Simulation summary

Crystal, Symmetry, System, Method, Result
BiNiO3, P-1, temperature: 300, Boltzmann equation in r2SCAN+U, "mean width of the phonons, as a share of their frequency, in r2SCAN+U at 300 K 2.7 %; share of the lattice thermal conductivity that is tunnelling between modes at 300 K by the Boltzmann equation in r2SCAN+U 12.14 %"
Sr4Mn3O10, #64, temperature: 300, Boltzmann equation in r2SCAN+U, "mean width of the phonons, as a share of their frequency, in r2SCAN+U at 300 K 3.4 %; share of the lattice thermal conductivity that is tunnelling between modes at 300 K by the Boltzmann equation in r2SCAN+U 28.59 %"
Ni3O4, #65, -, Boltzmann equation in r2SCAN+U, "mean width of the phonons, as a share of their frequency, in r2SCAN+U at 300 K 1.1 %"
Ca4VO5, #87, temperature: 300, Boltzmann equation in r2SCAN+U, "mean width of the phonons, as a share of their frequency, in r2SCAN+U at 300 K 1.4 %; share of the lattice thermal conductivity that is tunnelling between modes at 300 K by the Boltzmann equation in r2SCAN+U 2.70 %"
Ca2CuNi2V3O12, #14, temperature: 300, Boltzmann equation in r2SCAN+U, "mean width of the phonons, as a share of their frequency, in r2SCAN+U at 300 K 2.7 %; share of the lattice thermal conductivity that is tunnelling between modes in r2SCAN+U at 300 K 39 %"
AgPb2Mg2V3O12, #142, temperature: 300, Boltzmann equation in r2SCAN+U, "mean width of the phonons, as a share of their frequency, in r2SCAN+U at 300 K 4.8 %; share of the lattice thermal conductivity that is tunnelling between modes in r2SCAN+U at 300 K 59 %"
pyrochlore Lu2V2O7, -, temperature: 300, Boltzmann equation in r2SCAN+U, "mean width of the phonons, as a share of their frequency, in r2SCAN+U at 300 K 13.9 %"
Sr6Ni5O15, R32, temperature: 300, Boltzmann equation in r2SCAN+U, "mean width of the phonons, as a share of their frequency, in r2SCAN+U at 300 K 3.7 %; share of the lattice thermal conductivity that is tunnelling between modes at 300 K by the Boltzmann equation in r2SCAN+U 22.88 %"
Bi3Ni2MnO3(PO4)3, #2, temperature: 300, Boltzmann equation in r2SCAN+U, "mean width of the phonons, as a share of their frequency, in r2SCAN+U at 300 K 2.2 %"